DFT results

compound & space group & theory & remark & result \\
\hline
orthorhombic SrPbO$_{2}$ & No. 59 & LC-ωPBE & - & calculated electronic band gap 6.7 eV \\
tetragonal YAg$_{2}$Si$_{2}$ & No. 139 & HISS & - & atomic volume 18 Å³ per atom \\
trigonal Ba$_{2}$ZnF$_{6}$ & No. 164 & DFT (PBEsol) & - & calculated electronic band gap 5.8 eV \\
tetragonal ZrPt$_{2}$Zn & No. 123 & HSE12s & - & lowest Γ-point phonon frequency excluding acoustic modes (imaginary reported as negative) 67.18 cm-1 \\
monoclinic Zn$_{3}$Pt$_{6}$CoNi$_{2}$ & No. 12 & r2SCAN meta-GGA & - & E$_{f}$ -0.4 eV/atom \\
Nb2Ti2GeSi & P4mm & DFT (PBEsol) & without LO-TO splitting & highest Γ-point phonon frequency 405 cm-1 \\
MgAs2O6 & P-31m & MS-PBEl & - & atomic volume 10 Å³ per atom \\
orthorhombic WNbC$_{2}$ & No. 25 & WC & - & mean density of states in a window of roughly ±0.2 eV centred on E$_{F}$ 0.630 states/eV per atom; average electron speed at the Fermi level 3.596 10⁵ m/s \\
rhombohedral ordered Cd$_{0.5}$Zn$_{0.5}$Se$_{0.5}$Te$_{0.5}$ & No. 160 & PET-OMat-S (machine-learned potential) & - & E$_{f}$ -0.5 eV/atom \\
tetragonal Ti$_{2}$TaAl$_{5}$ & No. 139 & SCAN+rVV10 & - & mean density of states in a window of roughly ±0.2 eV centred on E$_{F}$ 0.555 states/eV per atom \\
rhombohedral Mg$_{3}$VRh$_{4}$ & No. 166 & DFT (PBEsol) & - & elastic stiffness coefficient c$_{33}$ 276.9 GPa; elastic stiffness coefficient c$_{44}$ 70.51 GPa; Hill-averaged Poisson ratio 0.291; polycrystalline longitudinal elastic wave velocity v$_{l}$ 5.711 km s⁻¹; polycrystalline shear wave velocity 3.103 km s⁻¹; Debye temperature from elastic constants 426.0 K \\
orthorhombic AgAl & No. 62 & PET-OMat-S (machine-learned potential) & - & lowest Γ-point phonon frequency excluding acoustic modes (imaginary reported as negative) 30.49 cm-1 \\